## non-crystalline HfO2 carrying 6.7 fluorine atoms per nm² of surface, N atom (bonded to 2 C and Hf, and to Hf of the surface; one of 2 alike) of intact adsorbed Hf(NMe2)4, adsorbate coverage of 0.84 per nm²
PBEsol ΔSCF on r2SCAN+rVV10 geometries results
remark: not checked against measurements; one small patch, and a learned potential made the glass; the surface is metastable, as it has a lower form
core-level N 1s binding-energy shift (relative to N bonded to 2 C and Hf in gaseous Hf(NMe2)4): 1.10 eV